Computed values

| crystal | space group | system | method | remark | substitutional energy [eV] |
|---|---|---|---|---|---|
| hP12-WB2 | P63/mmc | Ir substituting for W, 1 in 16 | r2SCAN+SOC | - | 1.65 |
| tetragonal Cs<sub>2</sub>Sr<sub>2</sub>AsBi | P4mm, No. 99 | tellurium replacing bismuth, 1 in 4 | MS0 | doubtful: it includes the strain energy of another functional's geometry | -0.70 |